Calculated properties

crystal & space group & case & theory & remark & result \\
\hline
CaRhN & P42/mmc & Mn substituting for Rh, 1 in 8 & PET-OMat-S (machine-learned potential) & - & substitution energy E$_{sub}$ 0.01 eV \\
ordered TlOCl$_{0.5}$Br$_{0.5}$ & Pmm2 & 2D sheet, N = 2 layers & r2SCAN+D3(BJ) & - & theoretical min. direct gap 1.118 eV \\
Ta4NbIr5 & P4/mmm & (101) surface, 11.3 Å film & vdW-DF-cx & doubtful: it includes the strain energy of another functional's geometry & γ$_{surf}$ 3.35 J/m^2 \\
Pb$_{2}$SnSe$_{3}$(010) surface & Cmmm & 9.1 Å thick film & r2SCAN meta-GGA & - & γ$_{surf}$ 0.28 J/m^2 \\
PdNb$_{2}$Te$_{6}$ & C2/m & - & rev-vdW-DF2 & - & mean density of states in a window of roughly ±0.4 eV centred on E$_{F}$ 0.347 states/eV per atom \\
ZrPd$_{6}$Zn & P4/mmm & neutral zirconium vacancy ($\mathrm{V_{Zr}}$), 32-atom cell, μ$_{i}$ = μ$_{i}$(pure element) & PET-MAD-S 1.6 (machine-learned potential) & - & formation energy 4.86 eV \\
Cs$_{2}$VCl$_{4}$Br$_{2}$(100) surface & I4/mmm & 11.0 Å thick film & HSE06 hybrid DFT & - & ionization energy 7.36 eV \\
MgTiF$_{6}$ & R$\bar{3}$ & antimony substitutional on titanium ($\mathrm{Sb_{Ti}}$), substitution level 1/4 & optPBE-vdW & doubtful: it includes the strain energy of another functional's geometry & substitution energy E$_{sub}$ 6.61 eV \\
ordered GeS$_{0.2}$Se$_{0.6}$Te$_{0.2}$ & R3m & gallium substitutional on germanium ($\mathrm{Ga_{Ge}}$) (next to 3 S), substitution level 1/20 & HSE06 hybrid DFT & - & substitution energy E$_{sub}$ -0.25 eV \\
ordered Cd$_{0.25}$Zn$_{0.75}$S$_{0.75}$Se$_{0.25}$ & P3m1 & gallium substitutional on cadmium ($\mathrm{Ga_{Cd}}$) (next to 4 S), substitution level 1/8 & DFT (PBEsol) & doubtful: the moment doesn't fit the electron count, so bands are partly filled on this k-mesh & net spin magnetisation per cell 0.751 μ_B; largest on-site spin moment 0.147 μ_B \\
La$_{2}$CuZn$_{4}$Al$_{3}$ & P$\bar{4}$m2 & cadmium substitutional on aluminum ($\mathrm{Cd_{Al}}$) (4-fold site), 6.67% Cd doping & r2SCAN+rVV10 & - & mean density of states in a window of roughly ±0.4 eV centred on E$_{F}$ 0.429 states/eV per atom \\
YTe$_{2}$(100) surface & P4/nmm & 6.6 Å thick film & optPBE-vdW & doubtful: it includes the strain energy of another functional's geometry & γ$_{surf}$ 0.68 J/m^2 \\
Sc$_{5}$As$_{3}$Se$_{3}$ & Pmm2 & - & rMS-RPBEl & - & volume 31.4 Å3/atom \\
Ta2CrC3 & P-3m1 & - & r2SCAN meta-GGA & - & mean density of states in a window of roughly ±0.4 eV centred on E$_{F}$ 0.286 states/eV per atom; spin polarization ratio near the Fermi energy 10.91 %; largest on-site spin moment 2.325 μ_B \\
ordered Sn$_{0.5}$Ge$_{0.5}$ & Cm & phosphorus substitutional on germanium ($\mathrm{P_{Ge}}$) (next to 2 Ge and 2 Sn), substitution level 1/18 & PBEsol+D3(BJ) & doubtful: it includes the strain energy of another functional's geometry & substitution energy E$_{sub}$ 0.42 eV \\
Ag2MnF5 & C2/c & - & r2SCAN+rVV10 & - & largest on-site spin moment 3.422 μ_B \\